With ωB97M-V//ωB97X-D3(BJ), we obtain for the gas-phase dissociation HfBr(NMe2)2⁻ → HfBr(NMe2)⁻ + NMe2 (remark: not checked against measurements) a ΔE of dissociation at 0 K of 3.67 eV.

With ωB97M-V//ωB97X-D3(BJ), we obtain for the gas-phase dissociation SnH3(OiPr)⁻ → SnH3 + OiPr⁻ (remark: not checked against measurements) a ΔE of dissociation at 0 K of 1.59 eV.

Calculations on the InI⁻ + H dissociation channel of isolated InHI⁻ with ωB97M-V//ωB97X-D3(BJ) (remark: not checked against measurements) yield a ΔE of dissociation at 0 K of 2.56 eV.

Calculations on the gas-phase dissociation SiH2(OMe)2⁺ → SiH2(OMe)⁺ + OCH3 with ωB97M-V//ωB97X-D3(BJ) (remark: not checked against measurements) yield a ΔE of dissociation at 0 K of 2.01 eV.

With ωB97M-V//ωB97X-D3(BJ), we obtain for the gas-phase dissociation TaI3⁻ → TaI2 + I⁻ (remark: not checked against measurements; a ground state's spin is unsure) a ΔE of dissociation at 0 K of 2.41 eV.

Calculations on the MoSCl⁻ + Cl dissociation channel of isolated MoSCl₂⁻ with ωB97M-V//ωB97X-D3(BJ) (remark: not checked against measurements) yield a ΔE of dissociation at 0 K of 4.64 eV.

With ωB97M-V//ωB97X-D3(BJ), we obtain for the gas-phase reaction MgF(OH)⁻ → MgF + OH⁻ (remark: not checked against measurements) a ΔE of dissociation at 0 K of 3.34 eV.

With ωB97M-V//ωB97X-D3(BJ), we obtain for the gas-phase dissociation InH3(C2H4)⁺ (rearranged) → InH3 + C2H4⁺ (remark: not checked against measurements) a ΔE of dissociation at 0 K of 3.02 eV.

With ωB97M-V//ωB97X-D3(BJ), we obtain for the gas-phase dissociation TiOI⁻ → TiO⁻ + I (remark: not checked against measurements) a ΔE of dissociation at 0 K of 3.60 eV.

Calculations on the gas-phase dissociation GeH3(NiPr2)⁺ → GeH3⁺ + NiPr2 with ωB97M-V//ωB97X-D3(BJ) (remark: not checked against measurements) yield a ΔE of dissociation at 0 K of 3.47 eV.

With ωB97M-V//ωB97X-D3(BJ), we obtain for the ZrHF₂⁻ + H dissociation channel of isolated ZrH₂F₂⁻ (remark: not checked against measurements) a ΔE of dissociation at 0 K of 3.14 eV.

With ωB97M-V//ωB97X-D3(BJ), we obtain for loss of I⁻ from gaseous MnI(CO)₃⁻ to give Mn(CO)₃ (remark: not checked against measurements; the double hybrid and the other functionals disagree) a ΔE of dissociation at 0 K of 1.99 eV.

Calculations on the gas-phase dissociation PdCpF⁺ → PdF + Cp⁺ with ωB97M-V//ωB97X-D3(BJ) (remark: not checked against measurements) yield a ΔE of dissociation at 0 K of 2.46 eV.

Calculations on the gas-phase dissociation GaMe2(OEt)⁻ → GaMe(OEt)⁻ + CH3 with ωB97M-V//ωB97X-D3(BJ) (remark: not checked against measurements; the ion is at best metastable) yield a ΔE of dissociation at 0 K of 1.70 eV.

With ωB97M-V//ωB97X-D3(BJ), we obtain for the gas-phase reaction IrCl(OH)⁻ → IrCl + OH⁻ (remark: not checked against measurements) a ΔE of dissociation at 0 K of 4.53 eV.

Calculations on the dissociation of RuF⁺ into Ru and F⁺ in the gas phase with ωB97M-V//ωB97X-D3(BJ) (remark: not checked against measurements; unsure, as CCSD(T) disagrees; includes a large, rough spin-orbit shift; an atom's spin-orbit lowering may be too small) yield a ΔE of dissociation at 0 K of 13.67 eV.

Calculations on the gas-phase dissociation Te(NMe2)(OH)⁺ → Te(OH)⁺ + NMe2 with ωB97M-V//ωB97X-D3(BJ) (remark: not checked against measurements) yield a ΔE of dissociation at 0 K of 3.00 eV.

Calculations on the gas-phase dissociation ScH(vinyl)2⁺ (rearranged) → ScH(vinyl)⁺ + C2H3 with ωB97M-V//ωB97X-D3(BJ) (remark: not checked against measurements) yield a ΔE of dissociation at 0 K of 3.76 eV.

Calculations on the gas-phase dissociation SiCl(SH)⁻ → Si(SH) + Cl⁻ with ωB97M-V//ωB97X-D3(BJ) (remark: not checked against measurements) yield a ΔE of dissociation at 0 K of 1.71 eV.

With ωB97M-V//ωB97X-D3(BJ), we obtain for the gas-phase dissociation GeMe2(NH2)2⁺ → GeMe(NH2)2⁺ + CH3 (remark: not checked against measurements) a ΔE of dissociation at 0 K of 0.95 eV.

Calculations on the gas-phase dissociation Rh(C5Me5)(cod)⁺ → Rh(cod) + C5Me5⁺ (cod: 1,5-cyclooctadiene) with ωB97M-V//ωB97X-D3(BJ) (remark: not checked against measurements) yield a ΔE of dissociation at 0 K of 4.80 eV.

With ωB97M-V//ωB97X-D3(BJ), we obtain for the gas-phase dissociation RuCp(allyl)⁺ → Ru(allyl) + Cp⁺ (remark: not checked against measurements) a ΔE of dissociation at 0 K of 5.94 eV.

Calculations on the dissociation of Mo(CO)₃(PF₃)⁺ into Mo(CO)₂(PF₃) and CO⁺ in the gas phase with ωB97M-V//ωB97X-D3(BJ) (remark: not checked against measurements; far from the other functionals) yield a ΔE of dissociation at 0 K of 7.86 eV.

With ωB97M-V//ωB97X-D3(BJ), we obtain for the gas-phase dissociation HfCp(OMe)2⁻ → HfCp(OMe) + OCH3⁻ (remark: not checked against measurements; spin-contaminated; more diffuse functions might bind the anion more; the ion is at best metastable) a ΔE of dissociation at 0 K of 3.42 eV.

Calculations on the gas-phase dissociation TeH(SMe)⁻ → TeH + SMe⁻ with ωB97M-V//ωB97X-D3(BJ) (remark: not checked against measurements) yield a ΔE of dissociation at 0 K of 1.03 eV.

With ωB97M-V//ωB97X-D3(BJ), we obtain for the gas-phase dissociation Co(MeCp)(CO)2⁺ → Co(MeCp)(CO) + CO⁺ (remark: not checked against measurements; the double hybrid and the other functionals disagree) a ΔE of dissociation at 0 K of 8.65 eV.

With ωB97M-V//ωB97X-D3(BJ), we obtain for the gas-phase dissociation Mg(SMe)2⁺ → Mg(SMe)⁺ + SMe (remark: not checked against measurements) a ΔE of dissociation at 0 K of 1.71 eV.

With ωB97M-V//ωB97X-D3(BJ), we obtain for the gas-phase dissociation Ti(GeH3)Cl3⁺ (rearranged) → TiCl3⁺ + GeH3 (remark: not checked against measurements) a ΔE of dissociation at 0 K of 2.74 eV.

Calculations on the gas-phase dissociation Co(CO)(NO)(OH2)⁻ (in loosely held pieces) → Co(NO)(OH2)⁻ (as loosely held pieces) + CO with ωB97M-V//ωB97X-D3(BJ) (remark: not checked against measurements; unsure, as CCSD(T) disagrees; spin-contaminated) yield a ΔE of dissociation at 0 K of 1.76 eV.

Calculations on loss of neutral OH from IrO(OH)₂⁻ to form IrO(OH)⁻ in the gas phase with ωB97M-V//ωB97X-D3(BJ) (remark: not checked against measurements; a ground state's spin is unsure) yield a ΔE of dissociation at 0 K of 2.84 eV.

Calculations on the dissociation of gaseous TiClBr₃⁺ into TiClBr₂ and Br⁺ with ωB97M-V//ωB97X-D3(BJ) (remark: not checked against measurements; unsure, as CCSD(T) disagrees) yield a ΔE of dissociation at 0 K of 4.17 eV.

With ωB97M-V//ωB97X-D3(BJ), we obtain for the gas-phase dissociation InH(NMe2)⁺ → In(NMe2) + H⁺ (remark: not checked against measurements) a ΔE of dissociation at 0 K of 8.10 eV.